{"formula": "ordered SrPt2Ga0.5Al1.5", "sg": "C222", "case": "K-for-Sr substitution, 1 in 6", "xc": "vdW-DF-C09", "density of states within about 0.4 eV of the Fermi energy [states/eV per atom]": 0.448}